{"formula": "BBe₂CsF₂O₃", "sg": "No. 155", "experiment": "size of the birefringence = 0.0614 (single crystal, at 546 nm)", "xc": "r2SCAN", "electronic permittivity": 2.24, "ionic permittivity": 2.70, "refractive index": 1.50, "birefringence": 0.058, "reflectance below the gap": 0.039, "electronic polarisability [Å³ per formula unit]": 8.55}
{"formula": "cubic KCdF3", "sg": "Pm-3m", "experiment": "KCdF3 (Pnma): refractive index = 1.46 (at 589 nm)", "xc": "r2SCAN", "remark": "has imaginary modes", "electronic permittivity": 2.20, "refractive index": 1.48, "birefringence": 0.000, "reflectance below the gap": 0.038, "electronic polarisability [Å³ per formula unit]": 5.75, "highest polar longitudinal frequency [cm-1]": 501}
{"formula": "Ba₂OTe", "sg": "No. 129", "xc": "r2SCAN and r2SCAN+rVV10", "electronic permittivity": 4.88, "ionic permittivity": 10.0, "refractive index": 2.21, "birefringence": 0.074, "reflectance below the gap": 0.142, "electronic polarisability [Å³ per formula unit]": 17.1}
{"formula": "AgH₄NS₄W", "sg": "No. 82", "xc": "HSE06", "electronic permittivity": 4.77, "refractive index": 2.18, "birefringence": 0.236, "reflectance below the gap": 0.138, "electronic polarisability [Å³ per formula unit]": 24.3}
{"formula": "brownmillerite Sr2In2O5", "sg": "Ima2", "xc": "HSE06", "electronic permittivity": 3.62, "refractive index": 1.90, "birefringence": 0.032, "reflectance below the gap": 0.097, "electronic polarisability [Å³ per formula unit]": 15.6}
{"formula": "SrMnTi(PO4)3", "sg": "Cc", "xc": "r2SCAN+U and HSE06", "electronic permittivity": 3.20, "refractive index": 1.79, "birefringence": 0.055, "reflectance below the gap": 0.080, "electronic polarisability [Å³ per formula unit]": 23.7, "highest polar longitudinal frequency [cm-1]": 1245}
{"formula": "BeSiAsP", "sg": "I212121", "xc": "HSE06", "electronic permittivity": 8.82, "refractive index": 2.97, "birefringence": 0.020, "reflectance below the gap": 0.246, "electronic polarisability [Å³ per formula unit]": 12.3}
{"formula": "Ba₂CrO₆Sb", "sg": "No. 225", "xc": "r2SCAN+U and HSE06", "electronic permittivity": 4.39, "ionic permittivity": 12.4, "refractive index": 2.09, "birefringence": 0.000, "reflectance below the gap": 0.125, "electronic polarisability [Å³ per formula unit]": 16.6}